PBEsol predicts that polar orthorhombic (Pca21) ZrO2 with In on 6.25% of the cation sites and compensating vacancies on 1.56% of the O sites ((001) film at +2% biaxial strain, one quasi-random Zr30In2O63 cell, uniform polarization reversal through the tetragonal structure) (remark: not checked against measurements; the tetragonal structure is no minimum here, so the path may pass by others) has an energy of the switched state referenced to the as-built state, dopants staying on the same sites of 2.5 meV per formula unit and a Psp (half the switching charge along c) of 43.0 μC/cm².
r²SCAN gives the polar Pca2₁ phase of HfO2 with 3.12 cat.% Sr and 3.12 cat.% W (fully relaxed at zero stress, one Hf30SrWO64 special quasirandom structure, uniform switching path that exchanges the polar and spacer layers) (remark: not checked against measurements) an energy of the switched state referenced to the as-built state, dopants staying on the same sites of 1.4 meV per formula unit and a Psp (half the switching charge along c) of 50.6 μC/cm².
PBEsol gives polar orthorhombic (Pca21) Hf0.5Zr0.5O2 with Zn on 3.12% of the cation sites and compensating vacancies on 1.56% of the O sites ((001) film at 0% biaxial strain, one quasi-random Zr16Hf15ZnO63 cell, uniform polarization reversal with the polar and spacer layers swapping roles) (remark: not checked against measurements) an energy of the switched state referenced to the as-built state, dopants staying on the same sites of 17.6 meV per formula unit and a Psp (half the switching charge along c) of 50.7 μC/cm².